compound; symmetry; system; method; remark; result
vapor-phase conversion of AlH₂(C₂H₅) and SiH₄ into AlH₃ and SiH₃CH₂CH₃ by exchange of ligands; -; -; ωB97X-D3(BJ); -; "S(TS) − S(separated reactants) at 298 K and 1 bar on the singlet spin surface -161.1 J/(mol K); zero-point vibrational energy contribution to the enthalpy of activation from separated reactants along the singlet path 13.6 kJ mol⁻¹"
monoclinic HfO2; P21/c; N on O's site next to Ta on Hf's site, on the O site with 4 Hf neighbours at a mean 2.20 Å, net spin 1 μB at charge -1 and 2 μB at charge -2; DFT-r2SCAN; "the pair isn't bound at some charges; one charge would lose its carrier to a band; the host also self-traps holes; such values missed their lab check"; 0 K emission peak width (FWHM) for capture of a VBM hole by the -2 charge state 0.48 eV
hydroxylated α-Al₂O₃(0001) surface with 15.3 bridging OH groups per nm²; -; "band of the bend of CH bonded to two C and Ru (mixed with the C-C stretch of CH bonded to two C and Ru; the 4th highest in wavenumber of 7 such; 2 modes per cell) at the reacting site after the step Ru(chd)(CO)3 → Ru(chd)(CO)2* + CO (chd = 1,3-cyclohexadiene), 1.4 nm² supercell"; r2SCAN+rVV10; "such values missed their lab check in r2SCAN+rVV10; the product may have lower forms"; "lowest harmonic frequency in the band 1100 cm-1; highest harmonic normal-mode frequency within the band 1126 cm-1"
wurtzite AlN; No. 186; C(N)-C(N) complex, charge -1, spin 1/2, about Cs symmetry, nucleus: Al with 3 N at 1.90 to 1.91 Å and 1 C at 1.96 Å, 4.71 Å from the atom with the most spin; DFT-HSE06; the sign means little, as η is near 1; "²⁷Al quadrupolar coupling constant 1.36 MHz; ηQ 0.94"
ordered Hf₀.₅Zr₀.₅O₂; No. 4; Cd(Hf), ordered alloy; DFT-r2SCAN; -; "cadmium Bader net charge at a total defect charge of 0 1.35 e; cadmium Bader net charge at a total defect charge of -1 1.42 e; cadmium Bader net charge at a total defect charge of -2 1.37 e"
reaction Ru(acac)2(CO)2* → Ru(CH3C(O)CC(CH3)O)(acac)(CO)2* + H* on Al-terminated RuAl(100); -; acac: acetylacetonate; RPBE//rev-vdW-DF2; "this method puts whole depositions too far uphill; a bond is so stretched that an adsorbate may be little more than its pieces"; ΔE_rxn (species adsorbed separately) -0.55 eV
decomposition of surface-bound SiH₃N(CH₃)₂ to surface-bound SiH₂N(CH₃)₂ and H on Si-terminated CoSi₂(111) bearing an EtCp precoverage of 3.4 per nm²; -; 1.49 nm² surface supercell; harmonic transition-state theory on rev-vdW-DF2; "this method missed its lab check on clean surfaces' barriers; the layer has a lower arrangement that the search missed; the barrier may be too high, as the path starts above the reactants' lowest state; may be too fast, as any rise to the separated fragments isn't counted"; "log10 of the forward rate constant in s⁻¹ at 200 °C -8.1; log10 of the forward rate constant in s⁻¹ at 300 °C -5.0; log10 of the forward rate constant in s⁻¹ at 400 °C -2.7; log10 of the reactive uptake coefficient at 300 °C, excluding site blocking by the layer -18.0"
heavily Be-doped Si₃Ge (P-4m2) with 2.08% substitution on the Si sublattice (7.5×10²⁰ cm⁻³); -; chemically ordered alloy, neutral supercell dopants, site coordinated by 2 Si + 2 Ge, host r2SCAN lattice constants, mm2 site symmetry, SOC neglected; HSE06 on r2SCAN geometries; "this method missed its lab check; another form is close in energy, and other methods may prefer it"; "calculated band-gap change ΔEg for jellium hole doping of the pure host to the same carrier concentration -0.019 eV; optical effective mass of the undoped host with the same number of holes in a jellium background 0.371 m_0; unscreened ħω_p (undoped host, same hole concentration in jellium) 2.37 eV"